Calculated properties

1. amorphous Ga-Zn oxide (Ga:Zn = 5:1), Ga atom (bonded to 4 O; 1.96 Å from the defect) at an O vacancy (charge +2; the missing O was bonded to 2 Ga and 1 Zn; nearest metals Ga at 2.0 Å, Ga at 2.1 Å, Zn at 2.5 Å, Ga at 3.6 Å and Zn at 3.7 Å): r2SCAN (remark: not checked against measurements; a learned potential made the glass; without the cell's charged background, about 0.2 eV higher per unit of positive charge; with the core hole its sign may differ) initial-state Ga 1s core-level binding energy shift relative to the Ga average in the defect-free film 0.84 eV, Ga 1s binding energy shift in the initial-state approximation, relative to the same atom without the defect 0.58 eV
2. amorphous Ga-Zn oxide (Ga:Zn = 1:1), Ga atom (bonded to 4 O; 3.40 Å from the defect) at an O vacancy with one H 2.8 Å away (charge -1; as H on metal; the missing O was bonded to 2 Ga and 1 Zn; the metals nearest to the vacant site are Ga at 1.5 Å, Zn at 1.9 Å, Ga at 2.1 Å, Zn at 3.3 Å and Ga at 3.4 Å): r2SCAN (remark: not checked against measurements; a learned potential made the glass; metals trap two of the electrons; without the cell's charged background, about 0.2 eV higher per unit of positive charge; with the core hole its sign may differ) initial-state Ga 1s core-level binding energy shift relative to the Ga average in the defect-free film -0.10 eV, Ga 1s binding energy shift in the initial-state approximation, relative to the same atom without the defect -0.29 eV
3. low-density amorphous InGaZnO4 (5.24 g/cm³), Ga atom (bonded to 5 O; 3.09 Å from the defect) at an O vacancy with one H 4.2 Å away (charge -1; as H on metal; the missing O was bonded to 2 In and 1 Zn; the metals nearest to the vacant site are In at 1.6 Å, In at 1.8 Å, Zn at 2.2 Å, Zn at 2.6 Å and In at 3.4 Å): r2SCAN (remark: not checked against measurements; a learned potential made the glass; metals trap two of the electrons, and in HSE06 such forms are almost never as stable as charge +1; without the cell's charged background, about 0.2 eV higher per unit of positive charge; with the core hole its sign may differ) initial-state Ga 1s core-level binding energy shift relative to the Ga average in the defect-free film -0.29 eV, Ga 1s binding energy shift in the initial-state approximation, relative to the same atom without the defect 0.28 eV
4. amorphous In-Ga-Zn-O (In:Ga:Zn = 1:4:1), Ga atom (bonded to 4 O; to 5 O without the defect; 3.92 Å from the defect) at interstitial H (charge -1; as a hydroxyl; nearest metals Zn at 2.4 Å, Ga at 2.4 Å, Ga at 2.4 Å, Ga at 2.5 Å and Ga at 2.7 Å): r2SCAN (remark: not checked against measurements; a learned potential made the glass; metals trap two of the electrons, and in HSE06 such forms are almost never as stable as charge +1; includes a lasting rearrangement of the glass; without the cell's charged background, about 0.2 eV higher per unit of positive charge; with the core hole its sign may differ) initial-state Ga 1s core-level binding energy shift relative to the Ga average in the defect-free film -0.06 eV, Ga 1s binding energy shift in the initial-state approximation, relative to the same atom without the defect 0.38 eV
5. amorphous Ga2O3, Ga atom (bonded to 5 O; 3.32 Å from the defect) at an O vacancy (charge 0; the missing O was bonded to 3 Ga; nearest metals Ga at 2.1 Å, Ga at 2.1 Å, Ga at 2.3 Å, Ga at 3.0 Å and Ga at 3.2 Å): r2SCAN (remark: not checked against measurements; a learned potential made the glass; with the core hole its sign may differ) initial-state Ga 1s core-level binding energy shift relative to the Ga average in the defect-free film 0.09 eV, Ga 1s binding energy shift in the initial-state approximation, relative to the same atom without the defect 0.03 eV
6. amorphous indium gallium oxide with an atomic In:Ga ratio of 1:2, Ga atom (bonded to 6 O; to 5 O without the defect; 3.86 Å from the defect) at an O vacancy holding one H (charge -1; as H on metal; the missing O was bonded to 1 In and 3 Ga; nearest metals Ga at 1.7 Å, Ga at 1.9 Å, Ga at 2.2 Å, In at 2.5 Å and Ga at 3.4 Å): r2SCAN (remark: not checked against measurements; a learned potential made the glass; it may ionize in a larger cell; metals trap two of the electrons, and in HSE06 such forms are almost never as stable as charge +1; without the cell's charged background, about 0.2 eV higher per unit of positive charge; with the core hole its sign may differ) initial-state Ga 1s core-level binding energy shift relative to the Ga average in the defect-free film 0.19 eV, Ga 1s binding energy shift in the initial-state approximation, relative to the same atom without the defect -0.01 eV
7. amorphous indium gallium oxide with an atomic In:Ga ratio of 1:5, Ga atom (neighbours O at 1.85, 1.85 and 1.87 Å; H at 1.54 Å; nearest metal Ga at 3.04 Å; 1.54 Å from the defect) at an O vacancy holding one H (charge -1; as H on metal; the missing O was bonded to 1 In and 2 Ga; nearest metals Ga at 1.6 Å, Ga at 2.0 Å, In at 2.2 Å, Ga at 3.3 Å and Ga at 3.3 Å): r2SCAN (remark: not checked against measurements; a learned potential made the glass; metals trap two of the electrons, and in HSE06 such forms are almost never as stable as charge +1; without the cell's charged background, about 0.2 eV higher per unit of positive charge; with the core hole its sign may differ) initial-state Ga 1s core-level binding energy shift relative to the Ga average in the defect-free film -0.39 eV, Ga 1s binding energy shift in the initial-state approximation, relative to the same atom without the defect -0.16 eV
8. amorphous gallium zinc oxide with an atomic Ga:Zn ratio of 1:2, Ga atom (bonded to 4 O; 3.02 Å from the defect) at an O vacancy (charge +2; the missing O was bonded to 1 Ga and 2 Zn; nearest metals Ga at 1.9 Å, Zn at 2.6 Å, Zn at 3.0 Å, Ga at 3.0 Å and Zn at 3.6 Å): r2SCAN (remark: not checked against measurements; a learned potential made the glass; without the cell's charged background, about 0.2 eV higher per unit of positive charge; with the core hole its sign may differ) initial-state Ga 1s core-level binding energy shift relative to the Ga average in the defect-free film -0.07 eV, Ga 1s binding energy shift in the initial-state approximation, relative to the same atom without the defect 0.07 eV
9. amorphous In-Ga-Zn-O (In:Ga:Zn = 1:3:2), Ga atom (bonded to 4 O; 3.47 Å from the defect) at interstitial H (charge +1; as a hydroxyl; nearest metals Ga at 2.4 Å, Zn at 2.6 Å, In at 3.0 Å, Ga at 3.1 Å and Zn at 3.3 Å): r2SCAN (remark: not checked against measurements; a learned potential made the glass; without the cell's charged background, about 0.2 eV higher per unit of positive charge; with the core hole its sign may differ) initial-state Ga 1s core-level binding energy shift relative to the Ga average in the defect-free film -0.09 eV, Ga 1s binding energy shift in the initial-state approximation, relative to the same atom without the defect 0.21 eV
10. amorphous gallium zinc oxide with an atomic Ga:Zn ratio of 2:1, Ga atom (bonded to 4 O; 3.52 Å from the defect) at an O vacancy holding two H (charge 0; as two H on metals; the missing O was bonded to 3 Ga; nearest metals Ga at 1.8 Å, Ga at 2.1 Å, Ga at 2.2 Å, Zn at 3.4 Å and Ga at 3.5 Å): r2SCAN (remark: not checked against measurements; a learned potential made the glass; with the core hole its sign may differ) initial-state Ga 1s core-level binding energy shift relative to the Ga average in the defect-free film 0.22 eV, Ga 1s binding energy shift in the initial-state approximation, relative to the same atom without the defect 0.09 eV